CCCO adsorbed on Rh(211) / r²SCAN+rVV10//rev-vdW-DF2 (remark: the same calculation in rev-vdW-DF2 missed its lab check; the slab's lower magnetic state isn't used) / ΔE_form with CH4, H2O and H2 gases as the energy reference 4.17 eV
PdAl (P213), Al vacancy / GGA-PBEsol (remark: the same calculation in r2SCAN missed its lab check on diffusion in compounds) / effective E_f of the defect in stoichiometric material at 300 °C 1.95 eV
cubic boron monophosphide, As(B) center, q = +2, no scattering by free electrons or holes / HSE06 (partly with r²SCAN force constants) + T-matrix and Boltzmann transport (remark: the same calculation in r2SCAN missed its lab check on dopants that give free carriers; from a small supercell, whose images affect the defect strongly) / defect concentration at which κ_latt(300 K) is 10% below its defect-free value 1.5e+18 cm⁻³ / defect concentration at which κ_latt(300 K) is 50% below its defect-free value 3.5e+19 cm⁻³
removal of the CH3NC(CH3)NCH2 ligand from adsorbed Ni(CH3NC(CH3)NCH2) on Ni(111) to form Ni* + CH3NC(CH3)NCH2* / harmonic transition-state theory on r²SCAN+rVV10//rev-vdW-DF2 (remark: the same calculation in rev-vdW-DF2 missed its lab check on barriers) / 200 °C forward rate constant, log10(k/s⁻¹) 8.7 / 300 °C forward rate constant, log10(k/s⁻¹) 9.3 / 400 °C forward rate constant, log10(k/s⁻¹) 9.8 / log10 k_b (s⁻¹ per site, unit coverages) at 300 °C 11.0
W(NtBu)2(NMe2)2 adsorbed on Si(110), with one H on each top Si atom, coverage 0.60 per nm², intact / r²SCAN+rVV10 (remark: not checked against measurements) / E_ad (negative values indicate attraction to the surface) -0.64 eV
H_i in low-density a-InGaZnO4 (ρ = 4.75 g/cm³), structure 4, 168 atoms per cell / r²SCAN (remark: a learned potential made the glass; not checked against measurements) / arithmetic mean of the energies at all O sites, relative to the lowest-energy form found, at charge +1 0.88 eV / standard deviation of the energy over all O sites, charge +1 0.41 eV
asymmetric 50.1° grain boundary (2 -3 0)/(-2 8 -7) (Σ39) in fluorite NiSi2 / PBEsol + Landauer transport (remark: the same calculation in r2SCAN missed its lab check on pure metals' clean boundaries; a lower structure may exist; may depend on the cell's size; may not be converged) / resistance-area product 3.19 fΩ m² / mean electron reflection probability for incidence from the (2 -3 0) grain 64.8 % / mean electron reflection probability for incidence from the (-2 8 -7) grain 65.3 % / specific Landauer conductance (per unit area) 0.2039 ×10¹⁵ S/m²
TiSi(210) surface reaction CH3CH2CH* → CH3CH2C* + H* (Si-terminated slab, cell edges b < c < a) / RPBE//rev-vdW-DF2 / E_a from the adsorbed reactant 0.95 eV